With PBE+D3(BJ), we obtain for the (010) surface plane of Ag2CuSb (Pmn21, no. 31) (10.3 Å film) a WF of 4.45 eV.

Calculations on the (11-20) surface of Ga3AlP2As2 (R3m) (9.8 Å film) with r2SCAN (remark: doubtful: it includes the strain energy of another functional's geometry) yield a surface energy per unit area of 0.83 J m-2.